Simulation summary

| compound | symmetry | system | theory | remark | mean outward displacement of first-shell atoms from the defect site [angstrom] | maximum host-atom displacement Δr_max [angstrom] |
|---|---|---|---|---|---|---|
| LaZrPd6 | P4/mmm | neutral Pd vacancy (next to 8 Pd and 4 Zr), 32-atom cell | DFT (r2SCAN) | - | -0.041 | 0.060 |
| Ga₄Cu₃IrSr₂ | #115 | neutral Cu vacancy (4-fold site), 30-atom cell | DFT (r2SCAN) | - | -0.125 | 0.201 |
| ordered Ga₀.₆Al₀.₄As₀.₈Sb₀.₂ | #8 | neutral Ga vacancy (site 3 of 3), 30-atom cell | DFT (r2SCAN) | - | -0.287 | 0.444 |
| ScYAs₂O₈ | #119 | neutral As vacancy (site 2 of 2), 36-atom cell | DFT (r2SCAN) | - | -0.342 | 0.768 |
| CoMgB | #129 | neutral Co vacancy, 24-atom cell | DFT (r2SCAN) | - | 0.061 | 0.102 |
| Cu₉Ag₂Ca | #12 | neutral Ag vacancy, 36-atom cell | DFT (r2SCAN) | - | -0.004 | 0.063 |
| Al₃Sc₅ | #123 | neutral Sc on the Al site (site 1 of 2), 32-atom cell | DFT (r2SCAN) | - | 0.080 | 0.182 |
| TiCr₂O₄ | #15 | neutral Ti vacancy, 28-atom cell | hybrid DFT (HSE06) | - | 0.621 | 0.883 |
| MnGaAlO4 | Cmcm | neutral Al vacancy, 28-atom cell | DFT (r2SCAN) | not the ground state | 0.378 | 0.423 |
| YSc3Zn8 | P3m1 | neutral Y-on-Zn antisite (site 4 of 4), 36-atom cell | DFT (r2SCAN) | - | 0.121 | 0.180 |
| IrAl2O6 | P42/mnm | neutral Al-on-Ir antisite, 36-atom cell | DFT (r2SCAN) | - | -0.011 | 0.120 |
| ordered Cs₀.₅Rb₀.₅TlI₂ | #10 | neutral Cs on the Rb site, 32-atom cell | DFT (r2SCAN) | - | 0.097 | 0.105 |
| Ga₄InPt₃La₂ | #115 | neutral Ga on the La site, 30-atom cell | DFT (r2SCAN) | - | 0.002 | 0.093 |
| Ga₄ZnCu₃Ca₂ | #115 | neutral Ga on the Cu site (4-fold site), 30-atom cell | DFT (r2SCAN) | - | 0.096 | 0.098 |
| CsHPtF6 | C2 | neutral F vacancy (site 3 of 3), 36-atom cell | DFT (r2SCAN) | - | 0.333 | 2.044 |
| BiAu₃Sr₂ | #69 | neutral Au vacancy (site 1 of 2), 36-atom cell | DFT (r2SCAN) | - | -0.046 | 0.069 |